Calculated properties

crystal & symmetry & system & method & remark & E_vac − EF [eV] \\
\hline
SrRhF6 (11-20) & R-3m, no. 166 & film 3.6 angstroms in thickness & DFT-PBEsol & - & 6.99 \\
CrAu8Ag2 & P-1 & (001) surface, 7.6 Å film & DFT-PBEsol & not the ground state & 4.87 \\